Simulation summary

PBEsol run on CN4Nb4Ta in I4mm, tetragonal, (110) surface, 8.8 Å film finished: DOS within ~0.2 eV of E_F = 0.484 states/eV per atom
MVS run on MoNZr in P4/nmm, tetragonal, (101) surface, 11.8 Å film finished: DOS within ~0.2 eV of E_F = 0.559 states/eV per atom
rev-vdW-DF2 run on GaPt5Zn4 in P4/mmm, tetragonal finished: DOS within ~0.2 eV of E_F = 0.234 states/eV per atom
HSE06 run on IrMgZn2 in I4/mmm, tetragonal, (100) surface, 3.8 Å film (remark: doubtful) finished: DOS within ~0.2 eV of E_F = 0.442 states/eV per atom
LDA run on Zr2NiSi2 in C2/m, (010) surface, 5.8 Å film finished: DOS within ~0.2 eV of E_F = 0.906 states/eV per atom
vdW-DF2 run on CoNiSi2 in P2_1, monoclinic, (001) surface, 4.4 Å film finished: DOS within ~0.2 eV of E_F = 0.517 states/eV per atom
HSE06 run on Y2ScIn2 in P4/mbm, (100) surface, 3.9 Å film finished: DOS within ~0.2 eV of E_F = 0.965 states/eV per atom
r2SCAN run on VFe2Pt2, (001) film, about 8 Å thick ({110} on the underlying tetragonal axes), with Ir for the outermost Pt (remark: doubtful) finished: DOS within ~0.2 eV of E_F = 0.778 states/eV per atom, spin polarisation in the vicinity of the Fermi level = -33.05 %, highest spin magnetic moment among all atomic sites = 3.086 Bohr magnetons